Computed values

At the LAK with a full core hole on r2SCAN geometries level, an O atom (neighbours Ga at 1.86 Å (which has 5 O), Zn at 1.87 Å (4 O), In at 2.05 Å (5 O); 2.51 Å from the defect) at an O vacancy (charge +2; the missing O was bonded to 2 In and 2 Zn; nearest metals Zn at 2.2 Å, Zn at 2.4 Å, In at 2.5 Å, In at 2.7 Å and Ga at 2.9 Å) in a-In–Ga–Zn–O with cation ratio In:Ga:Zn = 2:1:1 (1 eV broadening, energy scale calibrated to ZnO's measured peak) (remark: such values missed their lab check; a learned potential made the glass; includes a lasting rearrangement of the glass) shows a position of the 5th of 5 absorption peaks at the O K edge of 545.6 eV.
At the PBEsol + dilute-defect thermodynamics with r2SCAN vibrations level, Al on Cu's site in Cu3Al in Pmmn (site of multiplicity 2 and symmetry mm2, with the a axis shorter than b) (remark: not checked against measurements) shows a log₁₀ of the thermal-equilibrium defect concentration per lattice site at 400 °C at exact stoichiometry of -3.8, a log10 of the equilibrium defect concentration per lattice site at 400 °C with 0.2 at.% excess Al of -3.3 and a log10 of the equilibrium defect concentration per lattice site at 400 °C with 0.2 at.% excess Cu of -4.4.
At the r2SCAN+rVV10//rev-vdW-DF2 level, cyclo[C(C(C)(CH₂))CCC(CH₃)(O)CHCH](ads) + O(ads) → cyclo[C(C(C)(CH))CCC(CH₃)(O)CHCH](ads) + OH(ads) on Ru(101̄1) (remark: the same calculation in rev-vdW-DF2 missed its lab check) shows a reaction barrier referenced to the separately adsorbed reactants of 1.87 eV.
According to PBE0-D3(BJ)//ωB97X-D3(BJ), dissociative electron ionisation of an isolated MoO₂Cl₂(AsH₃) molecule giving neutral MoOCl₂(AsH₃), O⁺ and 2 outgoing electrons (remark: not checked against measurements; a ground state's spin is unsure) has a minimum energy thermochemically required for the reaction at 0 K of 19.26 eV.